Calculated properties

LiCl, (110)-cut slab, about 12 Å thick, with Na for the outermost Li by N12-SX → E_vac − E_CBM 1.68 eV
LaGa3 (P63/mmc) by DFT-r2SCAN → cell length a 6.645 Å, c-axis lattice parameter 4.524 Å
Hf2GaN (P63/mmc), (10-10) surface, 13.8 Å film by r2SCAN+SOC (remark: doubtful: it includes the strain energy of another functional's geometry) → surface energy γ 2.51 J m⁻²
Rh3Ru (P63/mmc, no. 194), (0001) surface plane, 8.6 Å film by SG4 → surface energy γ 2.57 J m⁻²
Mo6TaTi2 (C2/m, no. 12), (010) surface plane, 19.8 Å film by DFT-r2SCAN → electronic density of states near the Fermi level (within about 0.2 eV) 0.869 states/eV per atom
Cd3BeS2Te2 (R3m, no. 160) by OFR2 → harmonic mean of the directional hole effective masses 0.265 m_0
Pd3FeTi4 (P4/mmm, no. 123), (110) surface plane, 10.0 Å film by DFT-HSE06 (remark: doubtful: it includes the strain energy of another functional's geometry) → surface energy γ 1.92 J m⁻²
MgAg5Ga6 (C2/m), neutral Ga vacancy (site 2 of 2), 36-atom cell, from the pure elements by r2SCAN+SOC (remark: doubtful: it includes the strain energy of another functional's geometry) → E_f 0.25 eV
ordered BaAl0.75In0.25SnH (P3m1, no. 156) by DFT-r2SCAN → volume per atom 25.1 Å³/atom
Mn2FeWO6 (R3), neutral Cu interstitial, 40-atom cell, from the pure elements by DFT-r2SCAN (remark: doubtful: the reference from which the result counts may be unsound) → E_f 3.09 eV
Cr2SrBa2O8 (R3m, no. 160), neutral vacant Ba site (VBa) (6-fold site), 26-atom cell by r2SCAN-L → electronic density of states near the Fermi level (within about 0.4 eV) 0.322 states/eV per atom, spin polarisation near the Fermi level 69.34 %, total spin moment per cell 2 Bohr magnetons, maximum local spin moment 0.876 Bohr magnetons
Al2AsSb (P3m1), (11-20) surface, 10.4 Å film by DFT (LDA) → E_vac − E_CBM 4.12 eV